Simulation summary

L-Mg2NF, at 20 GPa
functional: DSH
calculated smallest direct gap: 5.471 eV

Pb4MgS3Se2 in I4mm
functional: r²SCAN
calculated smallest direct gap: 1.035 eV

beta-GaS in P63/mmc
functional: vdW-DF3-opt2
calculated smallest direct gap: 1.542 eV
expt.: smallest direct gap = 2.8 eV (298 K, approximate one-photon absorption edge)

Ga3AlSb4 in Amm2
functional: HSE06
calculated smallest direct gap: 0.882 eV

Ca2Cu4SeS3 in Cm
functional: MVS
calculated smallest direct gap: 1.807 eV

Mg2SiGeP4 in I-4
functional: r²SCAN
calculated smallest direct gap: 1.729 eV

HfS2 in R-3m
functional: N12-SX
calculated smallest direct gap: 3.065 eV

K2CdCl2Br2 in I4/mmm, on the lattice of Rb2CdCl2Br2
functional: PBEsol
calculated smallest direct gap: 2.936 eV

In3P2Sb in P3m1
functional: B3PW91
remark: doubtful: the run may have ended in a false, metastable or unconverged electronic or spin state
calculated smallest direct gap: 0.261 eV

tetragonal YNbO4, +1.6% biaxial strain in the (001) plane
functional: PBEsol
calculated smallest direct gap: 3.948 eV
expt.: unstrained YNbO4 (C2/c): band gap = 4.1 eV

InGaSe2I2 in Cm
functional: r2SCAN+D3(BJ)
calculated smallest direct gap: 1.491 eV

Mg2Zn3CdSe2Te4 in C2
functional: HSE06
calculated smallest direct gap: 2.076 eV